Computed values

NiRh3 in R-3m, rhombohedral, on the lattice of Co3Ni
functional: r²SCAN
net moment: 0.16 μB per atom

ReCs2F6 in P-3m1, trigonal, -1.5% biaxial strain in the (0001) plane
functional: OFR2
net moment: 0.33 μB per atom

PdFeB2 in Imma, orthorhombic, spins alternating (010) planes
functional: PBEsol
net moment: 0.00 μB per atom

RuAgCsCl6 in P312, trigonal
functional: PBEsol
net moment: 0.22 μB per atom

Sn3Pd2Co6Sb in Pmm2, orthorhombic
functional: r²SCAN
net moment: 0.75 μB per atom

FeBa2F6 in I4/mmm, tetragonal, spins alternating (110) planes
functional: r²SCAN
net moment: 0.00 μB per atom

CuCo9WNb in R3m, rhombohedral
functional: HSE06
remark: doubtful: the cell isn't fully relaxed
net moment: 1.36 μB per atom

FeTiO3 in R3c, rhombohedral
functional: EV93
net moment: 0.80 μB per atom

Co2Cu2Fe3 in C2/m, monoclinic
functional: MS1
net moment: 1.63 μB per atom

MnRbSb in P4/nmm, tetragonal, on the lattice of RbMnBi
functional: HSE06
net moment: 0.00 μB per atom

VAlO3 in P63/mmc, spins parallel
functional: r²SCAN
net moment: 0.40 μB per atom

C20H12N4NiS8 in P-1, triclinic
functional: HSE06+D3(BJ)
net moment: 0.04 μB per atom